Calculated properties

Within optB86b-vdW, CuGeO3 [R3c] is found to have an electronic density of states near the Fermi level (within about 0.2 eV) of 0.449 states/eV per atom, a spin polarization near EF of -95.63 % and a max. atomic spin moment ms of 0.609 μ_B. PdNi₂InSb [P3m1] (+3% (0001) biaxial strain) was studied in WC, where its electronic density of states near the Fermi level (within about 0.2 eV) equals 0.564 states/eV per atom. Within HISS, PdNi3 [C2/m] (spins ferromagnetic) is found to have an electronic density of states near the Fermi level (within about 0.2 eV) of 0.227 states/eV per atom, a spin polarization near EF of -13.56 % and a max. atomic spin moment ms of 1.083 μ_B. Within r2SCAN-L, ordered Sr₂.₅Ca₀.₅Cd₂ [P4/mmm] is found to have an electronic density of states near the Fermi level (within about 0.2 eV) of 0.855 states/eV per atom. TiZrTaSe₆ [P3m1] was studied in r²SCAN, where its electronic density of states near the Fermi level (within about 0.2 eV) equals 0.364 states/eV per atom. ZrIrCo [Imma] was studied in GGA-PBEsol, where its electronic density of states near the Fermi level (within about 0.2 eV) equals 1.115 states/eV per atom. Pt2CoNiAl6 [Pm] was studied in r2SCAN-L, where its electronic density of states near the Fermi level (within about 0.2 eV) equals 0.317 states/eV per atom. Within r²SCAN, KPbTa₂O₆ [Fm-3m] (under uniaxial strain of +2% in the [110] direction, other dimensions fixed) is found to have an electronic density of states near the Fermi level (within about 0.2 eV) of 0.246 states/eV per atom, a ΔE vs. the undeformed cell of 4.841 meV/atom and a longitudinal stress in uniaxial tension (+) or compression (−) of 6.217 GPa. CrCo₆Sn [P4/mmm] was studied in GGA-PBEsol (remark: doubtful), where its electronic density of states near the Fermi level (within about 0.2 eV) equals 1.212 states/eV per atom, its spin polarization near EF equals -62.02 % and its max. atomic spin moment ms equals 1.258 μ_B. Within r²SCAN, C54 TiGe₂ [Fddd] (ε_[010] = -1.5%, uniaxial) is found to have an electronic density of states near the Fermi level (within about 0.2 eV) of 0.335 states/eV per atom, a ΔE vs. the undeformed cell of 2.950 meV/atom and a longitudinal stress in uniaxial tension (+) or compression (−) of -3.745 GPa. Pt₂Al₃ [P-3m1] (+2.25% shear deformation between [0001] and [1-100]) was studied in rev-vdW-DF2, where its electronic density of states near the Fermi level (within about 0.2 eV) equals 0.174 states/eV per atom. Within r²SCAN, InGa₂B₂Bi₅ [R3m] (+1.2% (0001) biaxial strain) is found to have an electronic density of states near the Fermi level (within about 0.2 eV) of 0.170 states/eV per atom and an average in-plane stress (σxx + σyy)/2 (tensile > 0) of 1.041 GPa. Within r²SCAN, TiNbNi2Cd2 [P-3m1] is found to have an electronic density of states near the Fermi level (within about 0.2 eV) of 0.521 states/eV per atom. Cr₃Pd [Pm-3n] was studied in r²SCAN (remark: doubtful), where its electronic density of states near the Fermi level (within about 0.2 eV) equals 1.409 states/eV per atom. TiMnRh₂ [P4/mmm] (using the ScMnRh₂ cell parameters) was studied in r2SCAN+SOC, where its electronic density of states near the Fermi level (within about 0.2 eV) equals 0.237 states/eV per atom, its max. atomic spin moment ms equals 4.020 μ_B and its largest magnitude of the atomic orbital moment μL equals 0.020 μ_B. FePd6Cu [P4/mmm] was studied in r²SCAN, where its electronic density of states near the Fermi level (within about 0.2 eV) equals 0.864 states/eV per atom, its spin polarization near EF equals -39.96 %, its max. atomic spin moment ms equals 3.559 μ_B and its orbital magnetic moment of the most magnetic element equals 0.068 μ_B.